With PBEsol, we obtain for Ga₄P₂AsSb in I4̄ a formation energy per atom of -0.28 eV/atom.